First-principles data

Formula & Space group & Case & Functional & Remark & Result \\
\hline
elemental silicon-I & - & F in an interstitial position complexed with substitutional B, charge 0, atom: B with 4 Si at 2.01 to 2.09 Å, part of the defect & r²SCAN ΔSCF & such values missed their lab check, which had only other elements; one k-point can split like atoms by about 0.3 eV & core-level B 1s binding-energy shift (relative to B on Si's site at charge -1) 0.26 eV; initial-state part of the B 1s shift (relative to B on Si's site at charge -1) 0.21 eV; final-state (screening) part of the B 1s shift (relative to B on Si's site at charge -1) 0.05 eV \\
hexagonal boron nitride & - & H in an interstitial position, at the measured lattice, charge +1, atom: B with 3 N at 1.42 to 1.53 Å, 2.0 Å from the defect & r²SCAN ΔSCF & such values missed their lab check, which had only other elements & core-level B 1s binding-energy shift (relative to the perfect crystal) 1.71 eV; initial-state part of the B 1s shift (relative to the perfect crystal) 1.78 eV; final-state (screening) part of the B 1s shift (relative to the perfect crystal) -0.07 eV \\
amorphous Al2O3 with 7.2 OH per nm² & - & B atom (in B2H6; bonded to 4 H) of reacted B2H6 (rearranged), coverage 0.90 per nm² & r²SCAN ΔSCF on r²SCAN+rVV10 geometries & not checked against measurements; one small patch, and a learned potential made the glass; the surface is metastable, as it has a lower form; other products may be lower & core-level B 1s binding-energy shift (relative to B bonded to 4 H and B in gaseous B2H6) -3.21 eV; initial-state part of the B 1s shift (relative to B bonded to 4 H and B in gaseous B2H6) -1.64 eV; final-state (screening) part of the B 1s shift (relative to B bonded to 4 H and B in gaseous B2H6) -1.57 eV \\
α-quartz silicon(IV) oxide & - & C-on-O substitution complexed with a B-on-Si substitution, charge +1, atom: B with 2 O at 1.33 to 1.34 Å and 1 C at 1.59 Å, part of the defect & PBEsol ΔSCF on r²SCAN geometries & such values missed their lab check, which had only other elements & core-level B 1s binding-energy shift (relative to B on Si's site at charge -1) 1.70 eV \\
diamond-cubic germanium & Fd-3m & F in an interstitial position complexed with substitutional B, at the measured lattice, charge 0, atom: B with 1 F at 1.50 Å and 3 Ge at 2.13 to 2.14 Å, part of the defect & PBEsol ΔSCF on r²SCAN geometries & such values missed their lab check, which had only other elements; one k-point can split like atoms by about 0.3 eV & core-level B 1s binding-energy shift (relative to B on Ge's site at charge -1) 1.32 eV \\